First-principles data

* adlayer of cod on Al-terminated θ-CuAl2(001), 1.46 nm² cell, cod: 1,5-cyclooctadiene: RPBE//rev-vdW-DF2 (remark: not checked against measurements; a forced packing, past saturation) average E_ads at 3.4 adsorbates/nm², negative for exothermic adsorption 0.64 eV, average E_ads at 5.5 adsorbates/nm², negative for exothermic adsorption 4.57 eV
* O diffusion along the symmetrical [1-10] tilt boundary (Σ = 3, (112) boundary plane) in body-centred cubic Mo: DFT-PBEsol (remark: the same calculation in r2SCAN missed its lab check) segregation energy from the energetically most favorable site in bulk molybdenum (negative if exothermic) -1.59 eV
* amorphous InGaZnO4 of low density (5.53 g/cm³), O atom (bonded to 2 In, 1 Ga and 1 Zn at 1.89 to 2.26 Å), defect-free, quenched sample 8: HSE06 on r2SCAN geometries (remark: such values missed their lab check; a learned potential made the glass; the sign means little, as η is near 1) ¹⁷O C_Q 2.77 MHz
* amorphous InGaZnO_x (In/Ga/Zn molar ratio 1/1/4), O atom (neighbours Zn at 1.93 Å (which has 4 O), Zn at 1.95 Å (4 O), Zn at 1.99 Å (4 O), Zn at 2.03 Å (3 O); 2.96 Å from the defect) at an O vacancy (charge 0; the missing O was bonded to 1 In, 1 Ga and 1 Zn; nearest metals In at 1.1 Å, Zn at 1.8 Å, Ga at 2.9 Å, Zn at 3.1 Å and Zn at 3.3 Å), 1 eV broadening, energies calibrated against the measured ZnO peak: r2SCAN with half a core hole (remark: not checked against measurements; a learned potential made the glass) σ_peak of the O K-edge absorption (single peak) 1.25 Mb